Calculated properties

When LaRhPdGa2 (P4/nmm) is calculated with GGA-PBEsol, the D(E) averaged from about 0.4 eV below to about 0.4 eV above E_F is 0.549 states/eV per atom.
When Ta7W (P-4m2) is calculated with WC, the calculated energy gap is 0.00 eV.
We ran r2SCAN meta-GGA on KHfBr2Cl (Cmcm) and found that its D(E) averaged from about 0.4 eV below to about 0.4 eV above E_F is 0.361 states/eV per atom.
We ran LAK on Rb4SSe (R-3m) (remark: doubtful: it includes the strain energy of another functional's geometry) and found that its heat of formation is -1.25 eV per atom.
When TiNb2C (P63/mmc) is calculated with GGA-PBEsol, the lowest optical phonon frequency at Γ (imaginary shown as negative) is -73.15 cm-1.
We ran GGA-PBEsol on a (110) film of ZrAuZn2 (about 9 Å thick) and found that its lattice constant a is 4.499 angstrom, its b-axis lattice constant is 6.363 angstrom, its average distance from each atom to its closest neighbor is 2.723 angstrom and its vertical distance between the top and bottom atoms is 7.830 angstrom.
We ran r2SCAN meta-GGA on a neutral Pd-on-P antisite in BaPd4BiP2 (P4/mmm) (32-atom cell, from the pure elements) (remark: doubtful) and found that its E_form is 0.91 eV.
We ran r2SCAN meta-GGA on Ba2Sb3AsP2 (P1) and found that its ΔH_mix relative to BaAs2P (C2/m) and BaSb2P (C2/m) is 10.05 meV/atom.